ZrP2S6 (space group Fdd2, No. 43), (100) in-plane biaxial strain of -2.4%; GGA-PBEsol (remark: doubtful); me* 2.11 m_e
AlBiFe2O6 (space group R3); GGA-PBE; me* 1.73 m_e
InPb2NbO6 (space group P4/mmm, No. 123); mBJ (remark: doubtful); me* 0.57 m_e
Y3Sc2InN6 (space group P3m1); WC; me* 0.30 m_e
Mg2GeO4 (space group P-3m1), -0.8% uniaxial strain along [11-20]; GGA-PBE; me* 0.37 m_e
RbMgLaMoO6 (space group F-43m); GGA-PBE; me* 1.08 m_e
InGa7P5As3 (space group Cm, No. 8); GGA-PBEsol; me* 0.05 m_e
W3MoSe4Te4 (space group Pm, No. 6), -1.2% uniaxial deformation along [100]; DFT-LDA (remark: doubtful); me* 0.48 m_e
CsRbBa2I6 (space group P4/mmm, No. 123), 2 GPa; GGA-PBEsol; me* 0.37 m_e
YGa2N3 (space group Cm, No. 8); GGA-PBE; me* 0.15 m_e
Ba3Zr2S7 (space group I4/mmm, No. 139), (001) plane strained biaxially by -2.4%, remaining dimensions unchanged; r²SCAN+D3(BJ)-ATM; me* 0.24 m_e
Al2TaNbO8 (space group Cm, No. 8); DFT-LDA; me* 1.49 m_e